Simulation summary

| crystal | space group | system | method | result |
|---|---|---|---|---|
| AgCuO | Cmme | neutral Cu-on-Ag antisite, 24-atom cell, from the pure elements | PET-OMat-S (machine-learned potential) | formation energy E_f -0.30 eV |
| LaSH | P4/nmm | (100) surface, 16.3 Å film | HSE06@PBE | computed Eg 1.42 eV |